partially I-substituted Si(100)-(2×1):H (one H per dimer atom, 3.4 H nm⁻² exchanged for I), removal of one surface atom as SiI4(g), simulation cell with a 1.18 nm² cross-section parallel to the surface by rev-vdW-DF2//r2SCAN+rVV10 (remark: not checked against measurements; an upper bound) → energy required for removal at the least strongly held site found, any ligands being taken from the surface 7.24 eV
pristine monoclinic HfO₂(-111) slab after adding 6.9 HBr per nm² as adsorbate, removal of one surface atom as HfBr4(g), simulation cell with a 1.31 nm² cross-section parallel to the surface by HSE06//r2SCAN+rVV10 (remark: not checked against measurements; a rebuilt layer, which a real surface needn't reach; an upper bound) → energy required for removal at the least strongly held site found, any ligands being taken from the surface 2.42 eV
F-covered Cu(110) at a coverage of 2.8 F atoms/nm², starting from the clean surface, removal of one surface atom as CuF2(g), simulation cell with a 0.72 nm² cross-section parallel to the surface by r2SCAN+rVV10 (remark: not checked against measurements; an upper bound) → energy required for removal at the least strongly held site found, any ligands being taken from the surface 4.69 eV
initially bare Ge(100), with buckled dimers (p(2×2)), after adsorbing 6.3 H per nm², removal of one surface atom as GeH2(g), 1.28 nm² cell by RPBE//r2SCAN+rVV10 (remark: not checked against measurements; an upper bound) → energy required for removal at the least strongly held site found, any ligands being taken from the surface 3.72 eV